{"compound": "Cu2O", "space_group": "Pn-3m, No. 224", "method": "revPBE", "lowest optical phonon at the zone centre (negative if imaginary) [cm⁻¹]": 76.97}
{"compound": "ordered MoS0.5SeTe0.5", "space_group": "P3m1, No. 156", "system": "4 GPa", "method": "PET-OMAD-S+D3(BJ) (machine-learned potential)", "lowest optical phonon at the zone centre (negative if imaginary) [cm⁻¹]": 44.09}
{"compound": "BaPbZr2O6", "space_group": "Amm2, No. 38", "method": "DFT-PBEsol", "lowest optical phonon at the zone centre (negative if imaginary) [cm⁻¹]": -40.52, "mean electronic relative permittivity": 5.504, "long-wavelength refractive index (mean over directions)": 2.346}
{"compound": "ordered In0.5Ga0.5N", "space_group": "P-4m2, No. 115", "system": "+1% biaxial (001) strain at constant perpendicular cell length", "method": "PBE+D4", "lowest optical phonon at the zone centre (negative if imaginary) [cm⁻¹]": 144.9}